When a (001) slab of YNi₂Zn intermetallic in Pmma (13.0 Å film) is calculated with PBEsol, the γ_surf is 1.04 J m-2.